We ran PBEsol on r2SCAN+rVV10 geometries on a wurtzite AlN(0001) film sandwiched between two W(110) electrodes under short-circuit boundary conditions (8 cation planes thick, bcc W strained to fit the film, abrupt single-domain model, polarized from bottom to top, with one N vacancy in the layer of cation plane 2 from the bottom, one per 42 Å², neutral cell) (remark: not checked against measurements) and found that its vacancy formation energy (relative to N2 at 0 K, uncorrected) is 4.68 eV.

When a polar orthorhombic Hf0.5Zr0.5O2(111) thin film (space group Pca2_1) with rhodium (111) top and bottom electrodes shorted together (6 cation planes thick, ordered alloy, fcc Rh strained to fit the film, abrupt single-domain model, polarization counted from cubic fluorite, polarized from bottom to top, with one O vacancy just above cation plane 4 from the bottom (by its place in the cubic fluorite), on a site that is fourfold in the bulk, one per 45 Å², neutral cell) is calculated with PBEsol with a finer k-mesh on r2SCAN+rVV10 geometries (remark: not checked against measurements), the vacancy formation energy (relative to O2 at 0 K, uncorrected) is 5.93 eV.

We ran r2SCAN+rVV10 on a polar orthorhombic Hf0.5Zr0.5O2(111) thin film (space group Pca2_1) with iridium (111) top and bottom electrodes shorted together (6 cation planes thick, ordered alloy, fcc Ir strained to fit the film, abrupt single-domain model, polarization counted from cubic fluorite, polarized from bottom to top, with one O vacancy just under cation plane 2 from the bottom (by its place in the cubic fluorite), on a site that is threefold in the bulk, one per 45 Å², neutral cell) (remark: not checked against measurements; includes a local reversal of the film's polarization; the defect may be spread over several sites) and found that its vacancy formation energy (relative to O2 at 0 K, uncorrected) is 4.72 eV.

When a shorted capacitor of polar (Pca21) Hf0.5Zr0.5O2 (001) between Ru(0001) electrodes (8 cation planes thick, ordered alloy, hcp Ru strained to fit the film, abrupt single-domain model, polarization counted from cubic fluorite, polarized from bottom to top, with one O vacancy in the outermost layer at the top interface, one per 79 Å², neutral cell) is calculated with PBEsol on r2SCAN+rVV10 geometries (remark: not checked against measurements; the electrode is strained by up to 5.9%), the vacancy formation energy (relative to O2 at 0 K, uncorrected) is 3.82 eV.

When a wurtzite Al0.67Sc0.33N(0001) film sandwiched between two Pt(111) electrodes under short-circuit boundary conditions (8 cation planes thick, ordered alloy with zigzag chains of the rarer cation, fcc Pt strained to fit the film, abrupt single-domain model, polarized from bottom to top, with one N vacancy in the layer of cation plane 3 from the bottom, one per 55 Å², neutral cell) is calculated with r2SCAN+rVV10 (remark: not checked against measurements), the vacancy formation energy (relative to N2 at 0 K, uncorrected) is 3.95 eV, the number of electrons that the defect gives the bottom electrode's own atoms (Bader) is 0.22 and the number of electrons that the defect gives the top electrode's own atoms (Bader) is 0.09.